First-principles data

compound; space group; case; method; result; experiment
Ni2GeO4; Fd-3m; -; PBE+U; unit cell dimension a 8.313 angstrom; a = 8.2 Å (spinel)
Ba3Ti2SnO9; P4/mmm; at 4 GPa; SevenNet-l3i5 (machine-learned potential); average volume per atom 13.3 A^3/atom; -